Simulation summary

Calculations on monoclinic Ga2S2Se (Cc, #9) (-2% isotropic strain within the (001) plane) with DFT-PBEsol yield a lowest optical phonon at the zone centre (negative if imaginary) of 59.87 cm⁻¹.
With DFT-r2SCAN, we obtain for La2PtNiB2N2 (P-4m2) a density of 8.786 g/cm³, a mean distance to the nearest neighbour of 1.922 Å, a lattice constant a of 3.746 Å, a lattice constant c of 7.827 Å and a mean distance from the Pt site to its 4 nearest neighbours of 2.243 Å.
Calculations on monoclinic lead(IV) chloride (C2/c, #15) (under 3 GPa) with rVV10 yield a lowest optical phonon at the zone centre (negative if imaginary) of 38.08 cm⁻¹.
With DFT-PBEsol, we obtain for Ga4AlP2Bi3 (Cm) a formation energy of -0.08 eV per atom.
With r²SCAN+D3(BJ)-ATM, we obtain for monoclinic CaTiSnO5 (C2/c, #15) a volume of 13.1 Å³ per atom.
With DFT (LDA), we obtain for Cd2Sn2SSe2Te (Pmm2) (on the lattice of Sn2Pb2SSe2Te) a density of states within about 0.2 eV of the Fermi level of 0.222 states/eV per atom.
Calculations on Ge3Si (C2/m) with PET-OMAD-S (machine-learned potential) yield a formation energy of 0.01 eV per atom.
Calculations on orthorhombic KZrF5 (Immm, #71) (-0.5% isotropic strain within the (001) plane) with DFT-HSE06 yield a computed smallest direct gap of 8.319 eV.
Calculations on orthorhombic BaPtH4 (Immm, #71) with MS2 yield an electron effective mass of 0.34 electron masses.
With DFT-PBEsol, we obtain for cubic Ti3ZnC (Pm-3m, #221) a volume of 14.0 Å³ per atom.
With DFT-HSE06, we obtain for tetragonal Co4NbV3 (I4/mmm, #139) a volume of 11.9 Å³ per atom.
Measurements on MgSiO3 (enstatite, Pbca) find a band gap of 8.8 eV (300 K, normal-incidence specular reflectance). With TPSS, we obtain for LiNbO3-type magnesium metasilicate a computed band gap of 5.55 eV.
With DD-PBE0, we obtain for tetragonal ordered AlP0.2Sb0.8 (I-4, #82) a computed smallest direct gap of 1.981 eV.
With r²SCAN+D3(BJ), we obtain for tetragonal AuAlSe2 (I-42d, #122) a computed band gap of 0.67 eV.
Calculations on tetragonal Ga2AsBi (I-42d, #122) with DFT-r2SCAN yield a formation energy of -0.21 eV per atom.
Calculations on YNb2Al4 (I4/mmm) with DFT-r2SCAN yield a volume of 18.5 Å³ per atom.
Calculations on hexagonal LuIr (P63/mmc, #194) ([0001] axis strained uniaxially by -2.4%) with DFT-r2SCAN yield a lattice constant a of 4.379 Å, a lattice constant c of 5.184 Å, a density of 14.16 g/cm³, a mean distance to the nearest neighbour of 2.717 Å, a shortest distance from Ir to its first shell of neighbours of 2.592 Å and a longest distance from Ir to its first shell of neighbours of 2.841 Å.
Calculations on monoclinic K2ZnZrS4 (P2/m, #10) with DFT-PBEsol yield a transverse speed of sound in a polycrystal of 2.444 km/s and an elastic Debye temperature of 290.1 K.
With DFT-PBEsol, we obtain for orthorhombic V2Al3Zn3 (C222, #21) a bulk modulus of 120 GPa.
Calculations on rhombohedral Ag3AuTeSe (R3, #146) with DFT-r2SCAN yield a volume of 24.0 Å³ per atom.
Calculations on hexagonal TaAlB4 (P6/mmm, #191) with DFT-HSE06 yield a density of states within about 0.2 eV of the Fermi level of 0.111 states/eV per atom, a shear modulus (Hill average) of 185.5 GPa, a Young's modulus (Hill average) of 442.6 GPa, an elastic constant C11 of 688.9 GPa, an elastic constant C12 of 116.1 GPa and an elastic constant C13 of 40.73 GPa.
With SevenNet-l3i5 (machine-learned potential), we obtain for rhombohedral CsIrSe2 (R-3m, #166) a volume of 26.4 Å³ per atom.
With DFT-HSE06, we obtain for orthorhombic ordered In0.5Al0.5P0.5Sb0.5 (P2221, #17) a computed band gap of 0.95 eV.
With sX-LDA, we obtain for tetragonal Al4CN2O (I-42m, #121) a computed smallest direct gap of 3.261 eV.